First-principles data

compound & space group & system & functional & remark & result & measured \\
\hline
CaAl2C2 & No. 164 & - & PBEsol & - & static dielectric constant 19.6 & - \\
CeZrN2Se & No. 156 & temperature: 300 & r2SCAN & - & highest principal lattice thermal conductivity (LTC) at 300 K from an r2SCAN phonon BTE calculation 11.16 W m⁻¹ K⁻¹; r2SCAN BTE phonon thermal conductivity κ_ph in the direction of poorest heat conduction at 300 K 6.92 W m⁻¹ K⁻¹; κ_ph anisotropy ratio (max/min, 300 K, r2SCAN-BTE) 1.61; average lattice thermal conductivity κ_L at 300 K without isotope scattering (Boltzmann transport equation, r2SCAN) 10.14 W m⁻¹ K⁻¹; mean relative spectral width of the phonon modes at 300 K from Boltzmann transport theory at the r²SCAN level 1.4 %; relative coherence contribution to the lattice thermal conductivity at 300 K (BTE, r2SCAN) 1 % & - \\
YPd2Cd & No. 225 & - & r2SCAN, for the best-conducting or the mean polarisation & above a zero of ε1 at 2.59 eV that is too damped to count & energy of the lowest-lying plasmon mode for the most conducting or the mean polarization 8.27 eV & - \\
Mg3GaN & No. 221 & - & r2SCAN & - & ρ 3.37 g/cc; energy above the lowest-energy combination of other phases 91 meV per atom; E_coh 3.00 eV/atom; Fermi-level density of states 0.27 per eV per atom & - \\
ordered Ga0.5Al1.5O3 & No. 33 & spin-unpolarized & r2SCAN & - & volume 9.3 A^3/atom & - \\
ordered In0.5Ga0.5Te & No. 160 & - & r2SCAN & - & calculated Kane energy parameter of the lowest vertical band-to-band transition 1.98 eV & - \\
Sn5Sb4Te3 & No. 156 & - & rev-vdW-DF2 & - & volume 30.6 A^3/atom & - \\
BaTeO3 & No. 62 & - & r2SCAN & - & ρ 5.37 g/cc; energy above the lowest-energy combination of other phases 58 meV per atom; E_coh 4.61 eV/atom & - \\
cubic CsClO4 & - & - & at 0 K, r2SCAN & - & maximum clamped Pockels coefficient r^S 0.28 pm/V; maximum clamped n³r/ε (ε along the applied field) 0.19 pm/V; maximum clamped electro-optic figure of merit n³r 0.9 pm/V & - \\
La4PoO4Se & No. 123 & temperature: 300 & Boltzmann equation in PET-MAD, on a structure that the potential relaxed and DFT didn't & - & mean lattice thermal conductivity κ_L at 300 K (BTE, machine learning potential) 8.00 W m⁻¹ K⁻¹; MLIP-BTE lattice thermal conductivity κ_L in the best-conducting direction at 300 K 10.64 W m⁻¹ K⁻¹; κ_L along the lowest-κ direction at 300 K (MLIP, BTE) 2.72 W m⁻¹ K⁻¹; highest-to-lowest directional ratio of lattice thermal conductivity κ_l at 300 K obtained by solving the BTE with a machine learning potential (MLP) 3.91; average isotopically pure lattice thermal conductivity at 300 K (BTE, machine-learning potential) 8.08 W m⁻¹ K⁻¹; mode-averaged relative phonon linewidth ⟨Γ/ω⟩ (MLFF + BTE, 300 K) 1.4 % & - \\
RbICl2 & P21/c & - & a fit to the RPA's screening (on r2SCAN's bands) & - & screening parameter μ 1.20 Å⁻¹ & - \\
Mo2TcB2 & No. 127 & - & r2SCAN & - & volume 11.1 A^3/atom & - \\
half-Heusler ScPtSb & - & - & PET-OMAD, Reuss's bound at 300 K (on a structure that the potential relaxed and DFT didn't) & - & MLFF Reuss bound on the bulk modulus at T = 300 K 114 GPa & - \\
Zr4CuGe & No. 97 & - & r2SCAN & - & volume 19.6 A^3/atom & - \\
ZrO2 & P42/nmc & - & r2SCAN & - & high-frequency dielectric constant ε_∞ 5.07; frequency of the lowest-lying optical mode 103 cm^-1; highest Γ-point phonon frequency including LO–TO splitting 746 cm^-1; maximum principal refractive index n_max 2.30; maximum principal-axis Born charge Z* for Zr 5.72 e & electronic permittivity 4.9 (tetragonal, average over directions) \\
KLiSO4 & No. 159 & - & r2SCAN & - & heat of formation -2.05 eV/atom & - \\